First-principles data

| formula | symmetry | functional | remark | result |
|---|---|---|---|---|
| ScFeOs₂Al₂(011̄1) | P3̄m1, no. 164 | r2SCAN | - | electron work function 3.9 eV |
| Y₁₁CuW₁₂O₄₈ | P1, no. 1 | r2SCAN+U | the magnetic order is undecided | magnetic moment per atom 0.1 μB per atom |